Calculated properties

* bilayer of WSSe (S-W-Se from the bottom) on MoSSe (Se-Mo-S from the bottom) in AbA BaB stacking, stacking notation starts at the bottom, capitals mark anions, common in-plane lattice imposed on the layers: optB86b-vdW (remark: not checked against measurements; sensitive to the choice of valence shells) distance from the top atomic plane of the lower layer to the bottom atomic plane of the upper layer 3.052 Å